First-principles data

## high cristobalite (silicon dioxide), +2.4% strain along [001], no Poisson relaxation
PBE results
energy difference ΔE with respect to the unstrained lattice: 5.563 meV atom⁻¹
uniaxial tensile stress (negative in compression): 4.341 GPa

## Nb2Hf3N5 (R-3m)
LDA results
D(E) averaged from about 0.2 eV below to about 0.2 eV above E_F: 0.349 states/eV per atom

## InGa2P3 (P3m1)
PBE results
arithmetic mean of the Voigt and Reuss shear moduli: 42.05 GPa
Young's modulus (Voigt–Reuss–Hill average): 104.8 GPa
elastic stiffness coefficient c11: 129.7 GPa
elastic stiffness coefficient c12: 39.73 GPa
elastic stiffness coefficient c13: 33.85 GPa

## Ni4SiGe3 (Pm), -2% biaxial strain in the (001) plane
PET-MAD-S 1.6 (machine-learned potential) results
mean atomic volume: 12.8 A^3/atom

## Al5GaP3As3 (P3m1), biaxially strained by +1% in the (0001) plane
PBE0@PBE results
calculated VBM–CBM gap: 2.74 eV

## CdZnS2 (P3m1), at 6 GPa
Stillinger-Weber (force field) results
mean atomic volume: 20.7 A^3/atom

## SnSi5C6 (P3m1), biaxially strained by +0.75% in the (0001) plane
PET-OMat-S (machine-learned potential) results
mean atomic volume: 11.6 A^3/atom

## cristobalite-type AlPO4 (I-4)
PBE results
arithmetic mean of the Voigt and Reuss shear moduli: 22.59 GPa
Young's modulus (Voigt–Reuss–Hill average): 49.38 GPa
elastic stiffness coefficient c11: 67.54 GPa
elastic stiffness coefficient c12: -28.44 GPa
elastic stiffness coefficient c13: 13.39 GPa
observed: AlPO4 (berlinite, P3121): shear modulus 33 GPa (single crystal, 298 K, isotropic average)

## Rh2LaAs2 (P4/nmm)
LDA results
D(E) averaged from about 0.2 eV below to about 0.2 eV above E_F: 0.689 states/eV per atom

## Cu3Mg3Sb4 (P-43m)
PBE results
density: 4.992 g/cm³
mean nearest-neighbour (NN) spacing: 2.700 Å
lattice parameter a: 6.297 Å
Sb-site bond length averaged over the 6 nearest neighbours: 2.754 Å

## Co3FeS8 (R-3)
PBE+U results
net magnetization: 0.42 μB/atom

## BaSrHf2O6 (Fm-3m)
r2SCAN results
remark: doubtful: it includes the strain energy of another functional's geometry
total energy with respect to the P4/mmm configuration with 33% unlike-atom pairs: 3.789 meV atom⁻¹